Simulation summary

4H-silicon carbide, pair made of sulfur replacing carbon and titanium replacing silicon, 4H polytype, charge 0, spin 1, on the quasi-cubic site of C and the quasi-cubic site of Si, about C3v symmetry, nucleus: Si with 4 C at 1.83 to 1.94 Å, 2.71 Å from the atom with the most spin, mean of 3 alike
functional: r2SCAN on HSE06 geometries
remark: the isotropic part lacks core polarization
²⁹Si isotropic hyperfine coupling constant: -11.2 MHz
anisotropic HF interaction constant b for ²⁹Si (defined by A∥ = a + 2b): -0.54 MHz